Task: estimate the ωB97M-V/C-PCM//B3LYP-D4 result for silicon nitride Si-N scission by OH⁻ with N(CH<sub>3</sub>)<sub>4</sub>⁺ (aqueous, cluster model Si(NH<sub>2</sub>)<sub>2</sub>F-NHSiH<sub>3</sub>) (3 further explicit waters, etchant at 1 mol/L, its parts already together, associative path) (remark: this method missed its lab check; in ωB97M-V/SMD it lies below a neighboring minimum, so is no barrier from that side).
Answer: ΔG‡ for Si-N bond cleavage via TS3 measured from the separated reactants at 25 °C 15.0 kJ/mol

Q: What does LC-ωPBE-D3(BJ)/SMD//B3LYP-D4 give for the aqueous cleavage of the Si-N bond of Si(NHSiH3)(OSiH3)(OH)-NHSiH3 (a cluster model of silicon oxynitride) by HF2⁻ (3 further explicit waters, etchant at 1 mol/L, associative path) (remark: this method missed its lab check)?
A: The ΔG‡ for Si-N bond cleavage via TS3 measured from the separated reactants at 25 °C is 18.3 kJ/mol and the Gibbs free energy of the product complex relative to the separated reactants at 25 °C is -16.9 kJ/mol.

Task: estimate the ωB97M-V/C-PCM//B3LYP-D4 result for the attack by water, facilitated by aqueous H<sub>2</sub>PO<sub>4</sub>⁻, that cleaves the Si–N linkage of a Si(NHSiH<sub>3</sub>)<sub>2</sub>(OH)-NHSiH<sub>3</sub> cluster representing silicon nitride (3 further explicit waters, etchant at 1 mol/L, associative path) (remark: this method missed its lab check; in ωB97M-V/SMD it lies below a neighboring minimum, so is no barrier from that side).
Answer: ΔG‡ for Si-N bond cleavage via TS3 measured from the separated reactants at 25 °C 36.4 kJ/mol

Q: What does ωB97M-V/SMD//B3LYP-D4 give for neutral Si–O bond hydrolysis in Si(OSiH<sub>3</sub>)<sub>2</sub>F–OSiH<sub>3</sub> (SiO<sub>2</sub> cluster model) in water (3 further explicit waters, in pure water, associative path) (remark: this method missed its lab check; in ωB97M-V/SMD it lies below a neighboring minimum, so is no barrier from that side)?
A: The relative Gibbs energy of the third transition state (hydrogen transfer, 25 °C, separated reactants = 0) is 54.0 kJ/mol.

Q: What does r2SCAN-D4/SMD//B3LYP-D4 give for the Zr–N bond-breaking step in wet etching of surface-oxidized zirconium nitride by aqueous H<sub>2</sub>O<sub>2</sub> (Zr(OH)<sub>3</sub>-NHZr(OH)<sub>3</sub> cluster, no O–O scission) (3 further explicit waters, etchant at 1 mol/L, a path on which the metal first binds the new group) (remark: this method missed its lab check; in ωB97M-V/SMD it lies below a neighboring minimum, so is no barrier from that side; includes the metal's uptake of water; the metal may hold too few waters; forms with a further bridge, which can be much lower, were left out)?
A: The G(TS3) − ΣG(isolated reactants) for Zr–O bond making with H transfer at 25 °C is -167.0 kJ/mol.

Q: What does DLPNO-CCSD(T)/CBS//B3LYP-D4 plus ωB97M-V/SMD solvation give for the aqueous cleavage of the B-N bond of B(OH)2-NHBH2 (a cluster model of boron nitride) by HF2⁻ (3 further explicit waters, etchant at 1 mol/L, associative path) (remark: this method missed its lab check; in ωB97M-V/SMD it lies below a neighboring minimum, so is no barrier from that side)?
A: The ΔG‡ for B-N bond cleavage via TS3 measured from the separated reactants at 25 °C is 61.6 kJ/mol.

Task: estimate the LC-ωPBE-D3(BJ)/SMD//B3LYP-D4 result for Si–Si bond cleavage by water in the presence of aqueous ethylenediamine in the Si model cluster SiH<sub>2</sub>(SiH<sub>3</sub>)-SiH<sub>3</sub> (3 further explicit waters, etchant at 1 mol/L, associative path) (remark: this method missed its lab check; in ωB97M-V/SMD it lies below a neighboring minimum, so is no barrier from that side).
Answer: relative Gibbs energy of the third transition state (hydrogen transfer, 25 °C, separated reactants = 0) 72.5 kJ/mol

Q: What does ωB97M-V/C-PCM//B3LYP-D4 give for HF<sub>2</sub>⁻-mediated Si–N bond breaking in the Si(NHSiH<sub>3</sub>)(NH<sub>2</sub>)<sub>2</sub>-NHSiH<sub>3</sub> cluster model of silicon nitride in water (3 further explicit waters, etchant at 1 mol/L, associative path) (remark: this method missed its lab check; in ωB97M-V/SMD it lies below a neighboring minimum, so is no barrier from that side)?
A: The relative Gibbs energy of the third transition state (hydrogen transfer, 25 °C, separated reactants = 0) is 48.6 kJ/mol.

Task: estimate the ωB97M-V/C-PCM//B3LYP-D4 result for the Ta–N bond-breaking step in wet etching of surface-oxidized tantalum nitride by aqueous H<sub>2</sub>O<sub>2</sub> (TaO(OH)<sub>2</sub>-NHTaO(OH)<sub>2</sub> cluster, no O–O scission) (3 further explicit waters, etchant at 1 mol/L, a path on which the metal first binds the new group) (remark: this method missed its lab check; no saddle was found, so a constrained structure stands in for it; includes the metal's uptake of water; the metal may hold too few waters; forms with a further bridge, which can be much lower, were left out).
Answer: ΔG‡ for Ta-N bond cleavage via TS3 measured from the separated reactants at 25 °C -90.1 kJ/mol

Task: estimate the ωB97M-V/SMD//B3LYP-D4 result for the aqueous cleavage of the Si-Si bond of SiH2-SiH2 in the ring SiH2(SiH2)3 (a cluster model of amorphous silicon) by F⁻ (3 further explicit waters, etchant at 1 mol/L, associative path) (remark: this method missed its lab check; no saddle was found, so a constrained structure stands in for it).
Answer: TS3 free energy referenced to the free reactants (Si-O bond making, 25 °C) 34.6 kJ/mol

Task: estimate the ωB97M-V/SMD//B3LYP-D4 result for the aqueous cleavage of the Si-N bond of Si(NH2)2(OH)-NHSiH3 (a cluster model of silicon nitride) by water (helped by F⁻) (3 further explicit waters, etchant at 1 mol/L, associative path) (remark: this method missed its lab check; in ωB97M-V/SMD it lies below a neighboring minimum, so is no barrier from that side).
Answer: relative Gibbs energy of the third transition state (hydrogen transfer, 25 °C, separated reactants = 0) 55.7 kJ/mol and TS4 Gibbs energy ΔG referenced to the separate reactants at 25 °C (transfer of hydrogen) 53.2 kJ/mol

Task: estimate the LC-ωPBE-D3(BJ)/SMD//B3LYP-D4 result for the Si-N bond-breaking reaction in wet etching of silicon nitride by aqueous F⁻ (cluster model Si(NH<sub>2</sub>)F<sub>2</sub>-NH<sub>2</sub>) (3 further explicit waters, etchant at 1 mol/L, associative path) (remark: this method missed its lab check; in ωB97M-V/SMD it lies below a neighboring minimum, so is no barrier from that side).
Answer: G<sub>rel</sub> of the 3rd TS (2 H transfers, T = 25 °C, separated reactants as reference) 24.2 kJ/mol